When gaseous Si(O)Me2⁻ (doublet, anion of: dimethyloxosilicon) is calculated with ωB97X-D3(BJ), the Si–O separation is 1.567 Å, the centre-to-ligand Si–C distance is 1.922 Å, the C–Si–C interatomic angle is 103 degrees and the C–Si–O valence angle is 115 degrees.
We ran RPBE//r2SCAN+rVV10 on the etch step *Hf + *OH + HCl(g) + H2O(g) → *Hf-Cl + H2O(g) + H2O(g) (HCl turning OH into H2O, with H2O as the proton's relay) on hydroxyl-terminated m-HfO2(-111) with 2.3 terminal and 2.3 bridging OH groups per nm² (1.31 nm² cell) (remark: not checked against measurements) and found that its co-adsorption energy of both molecules before reaction (negative if bound) is -0.29 eV, its net reaction energy including product desorption, relative to the separated reactants is -0.20 eV, its most favorable ΔE_r among the sites examined, with reactants and products both at infinite separation is -0.40 eV and its reaction energy from the separated reactants to the adsorbed products, before desorption is -1.47 eV.